compound, case, functional, remark, ΔG°(25 °C) [kJ/mol]
"aqueous conversion of [TaO(C6H4O2)(OH)2(H2O)]⁻ (distorted octahedral, singlet, ligand bound by 2 phenolic O) to [TaO(C6H4O2)(OH)2]⁻ (square pyramidal, singlet, ligand bound by 2 phenolic O)", "balanced by liquid water; ligand, in any protonation state: catecholate", ωB97M-V/SMD//B3LYP-D4 with no outer waters, not checked against measurements, 8.4
"aqueous conversion of [Ni(SO3)(H2O)5] (octahedral, triplet, ligand bound by 1 O) to [Ni(SO3)(H2O)4] (octahedral, triplet, ligand bound by 2 O)", "balanced by liquid water; ligand, in any protonation state: sulfite", r2SCAN-D4/SMD//B3LYP-D4 with no outer waters, not checked against measurements, 8.5
"aqueous conversion of [TeF2(OH)2] (seesaw, singlet) to [TeF2(OH)2(H2O)] (square pyramidal, singlet)", balanced by liquid water, r2SCAN-D4/SMD//B3LYP-D4 with no outer waters, not checked against measurements, 7.3
"the aqueous conversion of [Fe(H3SiO4)(H2O)5]⁺ (octahedral, quintet, ligand bound by 1 O, protonated at O ×3) to [Fe(H3SiO4)(H2O)4]⁺ (trigonal bipyramidal, quintet, ligand bound by 1 O, protonated at O ×3)", "balanced by liquid water; ligand, in any protonation state: silicate", PBE0-D3(BJ)/SMD//B3LYP-D4 with no outer waters, not checked against measurements, 0.8
"aqueous conversion of [Ti(NH2O)(OH)3(H2O)] (roughly octahedral, singlet, ligand bound by 1 O on N and 1 amine N) to [Ti(NH2O)(OH)3(H2O)2] (pentagonal bipyramidal, singlet, ligand bound by 1 O on N and 1 amine N)", "balanced by liquid water; ligand, in any protonation state: hydroxylamine", ωB97M-V/SMD//B3LYP-D4 with no outer waters, not checked against measurements, 18.6
"aqueous conversion of [In(C2H3N3)(H2O)5]³⁺ (octahedral, singlet, ligand bound by 1 ring N, protonated at ring N) to [In(C2H3N3)(H2O)6]³⁺ (pentagonal bipyramidal, singlet, ligand bound by 1 ring N, protonated at ring N)", "balanced by liquid water; ligand, in any protonation state: 1,2,4-triazole", LC-ωPBE-D3(BJ)/SMD//B3LYP-D4 with no outer waters, not checked against measurements, 15.8
"aqueous conversion of [Zn(HS)(H2O)4]⁺ (distorted trigonal bipyramidal, singlet) to [Zn(HS)(H2O)5]⁺ (octahedral, singlet)", "balanced by liquid water; ligand, in any protonation state: sulfide", PBE0-D3(BJ)/SMD//B3LYP-D4 with no outer waters, not checked against measurements, 12.9
"aqueous conversion of [WO2Cl(OH)3]²⁻ (distorted octahedral, singlet) to [WO3Cl(OH)]²⁻ (trigonal bipyramidal, singlet)", balanced by liquid water, ωB97M-V/SMD//B3LYP-D4 with no outer waters, not checked against measurements, 9.4
"aqueous conversion of [GeCl(OH)3] (tetrahedral, singlet) to [GeCl(OH)3(H2O)] (trigonal bipyramidal, singlet)", balanced by liquid water, LC-ωPBE-D3(BJ)/SMD//B3LYP-D4 with no outer waters, not checked against measurements, 20.3
"aqueous conversion of [La(C6H4O2)(H2O)7]⁺ (capped square antiprismatic, singlet, ligand bound by 2 phenolic O) to [La(C6H4O2)(H2O)5]⁺ (capped octahedral, singlet, ligand bound by 2 phenolic O)", "balanced by liquid water; ligand, in any protonation state: catecholate", PBE0-D3(BJ)/SMD//B3LYP-D4 with no outer waters, not checked against measurements, -4.0
"aqueous conversion of [Ce(C2O4)(OH)(H2O)4] (distorted capped trigonal prismatic, doublet, ligand bound by 2 carboxyl O) to [Ce(C2O4)(OH)(H2O)5] (dodecahedral, doublet, ligand bound by 2 carboxyl O)", "balanced by liquid water; ligand, in any protonation state: oxalate", LC-ωPBE-D3(BJ)/SMD//B3LYP-D4 with no outer waters, not checked against measurements; a structure keeps a stray imaginary mode, 9.8
"the aqueous conversion of [ZnCl(OH)(H2O)2] (distorted tetrahedral, singlet) to [ZnCl(OH)(H2O)3] (trigonal bipyramidal, singlet)", balanced by liquid water, ωB97M-V/SMD//B3LYP-D4 with no outer waters, not checked against measurements, 11.6
"the aqueous conversion of [VO(H2O2)(O2)2]⁻ (roughly pentagonal pyramidal, singlet, ligand bound by 4 O and 1 OH, protonated at O and coordinated O) to [VO(HO2)2(O2)]⁻ (pentagonal pyramidal, singlet, ligand bound by 4 O and 1 OH, protonated at O and coordinated O)", "balanced by liquid water; ligand, in any protonation state: peroxide", r2SCAN-D4/SMD//B3LYP-D4 with no outer waters, not checked against measurements, -8.5
"aqueous conversion of C8H5O4⁻ (singlet, protonated at carboxyl O) to C8H5O4⁻ (singlet, closed by a hydrogen bond from an acidic OH to another of its oxygens, protonated at carboxyl O)", "ligand, in any protonation state: phthalate", r2SCAN-D4/SMD//B3LYP-D4 with no outer waters, not checked against measurements, -28.1
"aqueous conversion of [Sn(C2H4O2)(OH)(H2O)2]⁺ (distorted seesaw, singlet, ligand bound by 1 carboxyl O, protonated at carboxyl O) to [Sn(C2H3O2)(H2O)2]⁺ (pyramidal, with the ion at the apex, singlet, ligand bound by 2 carboxyl O)", "balanced by liquid water; ligand, in any protonation state: acetate", r2SCAN-D4/SMD//B3LYP-D4 with no outer waters, not checked against measurements, -6.9
"aqueous conversion of [CrO2(O2)(OH)]⁻ (roughly trigonal bipyramidal, singlet, ligand bound by 2 O) to [CrO3(HO2)]⁻ (tetrahedral, singlet, ligand bound by 1 O, protonated at O)", "balanced by liquid water; ligand, in any protonation state: peroxide", r2SCAN-D4/SMD//B3LYP-D4 with no outer waters, not checked against measurements, 11.5
"aqueous conversion of [Ti(H3SiO4)(OH)3(H2O)2] (distorted octahedral, singlet, ligand bound by 1 O, protonated at O ×3) to [Ti(H3SiO4)(OH)3(H2O)] (trigonal bipyramidal, singlet, ligand bound by 1 O, protonated at O ×3)", "balanced by liquid water; ligand, in any protonation state: silicate", LC-ωPBE-D3(BJ)/SMD//B3LYP-D4 with no outer waters, not checked against measurements, -12.1
"aqueous conversion of [In(C4H13N3)(H2O)3]³⁺ (distorted octahedral, singlet, ligand bound by 3 amine N) to [In(C4H13N3)(H2O)4]³⁺ (capped trigonal prismatic, singlet, ligand bound by 3 amine N)", "balanced by liquid water; ligand, in any protonation state: diethylenetriamine", PBE0-D3(BJ)/SMD//B3LYP-D4 with no outer waters, not checked against measurements, 19.8
"the aqueous conversion of [CeF2(H2O)6]²⁺ (dodecahedral, singlet) to [CeF2(H2O)7]²⁺ (tricapped trigonal prismatic, singlet)", balanced by liquid water, ωB97M-V/SMD//B3LYP-D4 with no outer waters, not checked against measurements, 20.6
"aqueous conversion of [Co(HO2)3(H2O)3]⁻ (octahedral, quartet, ligand bound by 3 O, protonated at O ×3) to [Co(HO2)3(H2O)]⁻ (tetrahedral, quartet, ligand bound by 3 O, protonated at O ×3)", "balanced by liquid water; ligand, in any protonation state: peroxide", ωB97M-V/SMD//B3LYP-D4 with no outer waters, not checked against measurements, -8.4
"aqueous conversion of [Zn(C2H7NO)(H2O)4]²⁺ (octahedral, singlet, ligand bound by 1 alcohol OH and 1 amine N, protonated at coordinated alcohol O) to [Zn(C2H7NO)(H2O)5]²⁺ (octahedral, singlet, ligand bound by 1 amine N, protonated at alcohol O)", "balanced by liquid water; ligand, in any protonation state: ethanolamine", LC-ωPBE-D3(BJ)/SMD//B3LYP-D4 with no outer waters, not checked against measurements, 25.1
"aqueous conversion of [Zn(C3H4N2)2(H2O)4]²⁺ (octahedral, singlet, ligand bound by 2 ring N, protonated at ring N ×2) to [Zn(C3H4N2)2(H2O)2]²⁺ (tetrahedral, singlet, ligand bound by 2 ring N, protonated at ring N ×2)", "balanced by liquid water; ligand, in any protonation state: pyrazole", LC-ωPBE-D3(BJ)/SMD//B3LYP-D4 with no outer waters, not checked against measurements, -5.8
"aqueous conversion of [Ag(C3H4N2)(H2O)2]⁺ (T-shaped, singlet, ligand bound by 1 ring N, protonated at ring N) to [Ag(C3H4N2)(H2O)]⁺ (linear, singlet, ligand bound by 1 ring N, protonated at ring N)", "balanced by liquid water; ligand, in any protonation state: imidazole", PBE0-D3(BJ)/SMD//B3LYP-D4 with no outer waters, not checked against measurements, -9.6
"the aqueous conversion of [WO2(H3SiO4)(OH)(H2O)2] (distorted octahedral, singlet, ligand bound by 1 O, protonated at O ×3) to [WO2(H3SiO4)(OH)(H2O)] (trigonal bipyramidal, singlet, ligand bound by 1 O, protonated at O ×3)", "balanced by liquid water; ligand, in any protonation state: silicate", ωB97M-V/SMD//B3LYP-D4 with no outer waters, not checked against measurements, 13.2